Calculated properties

Crystal & Space group & System & Theory & Remark & ΔE relative to the P3m1 ordered structure (0% unlike pairs) [meV per atom] \\
\hline
trigonal Nb2SSeTe2 & P3m1 & P3m1 order with 10% unlike pairs & HSE06 & doubtful: it includes the strain energy of another functional's geometry & -0.802 \\